Simulation summary

r2SCAN+D3(BJ)-ATM gives cubic SrTiO3 (Pm-3m) a calculated largest eigenvalue gap in the neighborhood of the Fermi level of 2.275 eV and a calculated E$_{LUMO}$ − E$_{HOMO}$ of 2.275 eV. Experimentally, it has a band gap of 3.1 eV (perovskite, indirect). PBEsol0 predicts that a neutral O vacancy (site 3 of 4) in Mg4CdCuO6 (P2/m) (24-atom cell) has a calculated largest eigenvalue gap in the neighborhood of the Fermi level of 0.879 eV.